formula & case & functional & result \\
\hline
prereaction complex for the insertion Ta(CH$_3$)$_3$Cl$_2$(g) + SiHCl(g) → Ta(SiHCl$_2$)(CH$_3$)$_3$Cl(g) & calculated as a singlet & ωB97X-D3(BJ) & length of the Ta–Cl bond that is cleaved in the reaction 2.52 Å; Mayer bond order of the Ta–Cl bond broken in the reaction 0.57; r(Ta–Si) for the bond made in the reaction 3.20 Å; Mayer bond order of the Ta–Si bond formed in the reaction 0.21; r(Si–Cl) for the bond made in the reaction 2.29 Å; Mayer bond order of the Si–Cl bond formed in the reaction 0.69 \\
gas-phase ligand-exchange reaction TaHCl$_4$ + BH$_3$ → TaH$_2$Cl$_3$ + BH$_2$Cl & - & ωB97X-D3(BJ) & length of the reacting Ta–Cl bond in the first reactant 2.27 Å; Mayer bond order of the first reactant's reacting tantalum–chlorine bond 1.20; Hirshfeld atomic charge on tantalum in reactant 1 0.58 e; reacting B-H bond distance in reactant 2 1.20 Å; Mayer bond order of the second reactant's reacting boron–hydrogen bond 0.98; net atomic charge of B in the second reactant from Hirshfeld analysis 0.18 e \\